DFT-r2SCAN gives orthorhombic Sc₂HfCo (Pnma) a 3d orbital population per Sc atom (occupied states) of 1.8, a Sc 3d-band center vs. E_F (occupied states) of -1.48 eV, a 5d orbital population per Hf atom (occupied states) of 3.2, a Hf 5d-band center vs. E_F (occupied states) of -1.72 eV, a 3d orbital population per Co atom (occupied states) of 8.0 and a Co 3d-band center vs. E_F (occupied states) of -1.91 eV. DFT-r2SCAN predicts that Zr5TiIr6 (C2/m) has a 4d orbital population per Zr atom (occupied states) of 3.0, a Zr 4d-band center vs. E_F (occupied states) of -2.88 eV, a 3d orbital population per Ti atom (occupied states) of 2.8, a Ti 3d-band center vs. E_F (occupied states) of -2.98 eV, a 5d orbital population per Ir atom (occupied states) of 8.0 and an Ir 5d-band center vs. E_F (occupied states) of -3.18 eV. DFT-r2SCAN gives orthorhombic Ca₆Cu₂Au (Immm) a 3d orbital population per Cu atom (occupied states) of 9.9, a Cu 3d-band center vs. E_F (occupied states) of -3.11 eV, a 5d orbital population per Au atom (occupied states) of 9.9 and an Au 5d-band center vs. E_F (occupied states) of -4.43 eV. DFT-r2SCAN gives tetragonal Sr₂MgGa₄Sn₃ (P4̄m2) a 4s orbital population per Ga atom (occupied states) of 1.3, a Ga 4s-band center vs. E_F (occupied states) of -6.34 eV, a 4p orbital population per Ga atom (occupied states) of 2.5, a Ga 4p-band center vs. E_F (occupied states) of -3.21 eV, a 5s orbital population per Sn atom (occupied states) of 1.3 and a Sn 5s-band center vs. E_F (occupied states) of -7.94 eV. DFT-r2SCAN predicts that W3Cr13 (Amm2) has a 5d orbital population per W atom (occupied states) of 5.0, a W 5d-band center vs. E_F (occupied states) of -2.91 eV, a 3d orbital population per Cr atom (occupied states) of 5.0 and a Cr 3d-band center vs. E_F (occupied states) of -2.46 eV. DFT-r2SCAN gives trigonal Zr₂Pd₄ZnAl (P3̄m1) a 3p orbital population per Al atom (occupied states) of 2.3 and an Al 3p-band center vs. E_F (occupied states) of -3.06 eV. r2SCAN+rVV10 gives monoclinic C₈H₁₄Cl₂Cu₂N₄S₂ (P2₁/c) a 3d orbital population per Cu atom (occupied states) of 9.7, a mean energy of the filled copper 3d states measured from the valence band edge of -1.24 eV, a 2p orbital population per C atom (occupied states) of 2.6, a mean energy of the filled carbon 2p states measured from the valence band edge of -6.23 eV, a 2p orbital population per N atom (occupied states) of 3.6 and a mean energy of the filled nitrogen 2p states measured from the valence band edge of -6.60 eV. r2SCAN+U gives tetragonal NiAlCrO₄ (P4₁22) a 3d orbital population per Ni atom (occupied states) of 8.2, a mean energy of the filled nickel 3d states measured from the valence band edge of -2.62 eV, a 3p orbital population per Al atom (occupied states) of 0.7, a mean energy of the filled aluminum 3p states measured from the valence band edge of -4.58 eV, a 3d orbital population per Cr atom (occupied states) of 4.1 and a mean energy of the filled chromium 3d states measured from the valence band edge of -2.14 eV. DFT-r2SCAN predicts that tetragonal CrRh₂Pd (P4/mmm) has a 3d orbital population per Cr atom (occupied states) of 4.9, a Cr 3d-band center vs. E_F (occupied states) of -2.18 eV, a 4d orbital population per Rh atom (occupied states) of 8.3, a Rh 4d-band center vs. E_F (occupied states) of -2.72 eV, a 4d orbital population per Pd atom (occupied states) of 9.3 and a Pd 4d-band center vs. E_F (occupied states) of -2.97 eV. r2SCAN+U+rVV10 gives monoclinic NiGa₂Cl₈ (C2/c) a 3d orbital population per Ni atom (occupied states) of 8.3, a mean energy of the filled nickel 3d states measured from the valence band edge of -3.02 eV, a 4s orbital population per Ga atom (occupied states) of 0.9, a mean energy of the filled gallium 4s states measured from the valence band edge of -7.77 eV, a 4p orbital population per Ga atom (occupied states) of 1.5 and a 3p orbital population per Cl atom (occupied states) of 5.4. r2SCAN+rVV10 gives orthorhombic CaSn₂Sb₂ (Cmcm) a 5s orbital population per Sn atom (occupied states) of 1.7, a Sn 5s-band center vs. E_F (occupied states) of -6.61 eV, a 5p orbital population per Sn atom (occupied states) of 2.3, a Sn 5p-band center vs. E_F (occupied states) of -3.57 eV, a 5s orbital population per Sb atom (occupied states) of 1.8 and a Sb 5s-band center vs. E_F (occupied states) of -9.15 eV. r2SCAN+U predicts that orthorhombic MgVF₄ (Cmmm) has a 3d orbital population per V atom (occupied states) of 3.4, a mean energy of the filled vanadium 3d states measured from the valence band edge of -0.75 eV, a 2p orbital population per F atom (occupied states) of 5.8 and a mean energy of the filled fluorine 2p states measured from the valence band edge of -6.49 eV. DFT-r2SCAN predicts that trigonal ScAl₂Ge₂ (P3̄m1) has a 4p orbital population per Ge atom (occupied states) of 3.3 and a Ge 4p-band center vs. E_F (occupied states) of -3.84 eV. DFT-r2SCAN gives hexagonal NiAl₆Si₂ (P6̄2m) a 3d orbital population per Ni atom (occupied states) of 8.9, a Ni 3d-band center vs. E_F (occupied states) of -3.15 eV, a 3p orbital population per Al atom (occupied states) of 2.0, an Al 3p-band center vs. E_F (occupied states) of -5.05 eV, a 3p orbital population per Si atom (occupied states) of 3.1 and a Si 3p-band center vs. E_F (occupied states) of -4.10 eV. DFT-r2SCAN gives La4Zn3Si5 (P-6m2) a 3p orbital population per Si atom (occupied states) of 3.2 and a Si 3p-band center vs. E_F (occupied states) of -2.68 eV. DFT-r2SCAN predicts that orthorhombic lead(IV) oxide (Pnma) has a 6s orbital population per Pb atom (occupied states) of 1.0, a Pb 6s-band center vs. E_F (occupied states) of -6.79 eV, a 6p orbital population per Pb atom (occupied states) of 0.9, a Pb 6p-band center vs. E_F (occupied states) of -3.10 eV, a 2p orbital population per O atom (occupied states) of 4.8 and an O 2p-band center vs. E_F (occupied states) of -1.84 eV.